Task: estimate the HSE06+D3(BJ) result for TaWS2Se2 in P3m1, trigonal.
Answer: density of states within about 0.2 eV of the Fermi level 0.343 states/eV per atom